HZO (HfZrO₄) (Pc), Y(Zr)–Hᵢ pair, polar orthorhombic phase, Hf and Zr in alternate (001) planes, charge 0, atom: Y with 7 O at 2.15 to 2.41 Å and 1 H at 2.42 Å, part of the defect by HSE06 ΔSCF on r²SCAN geometries (remark: such values missed their lab check, which had only other elements) → Y 3d core-level shift with respect to Y_Hf in the -1 charge state 0.25 eV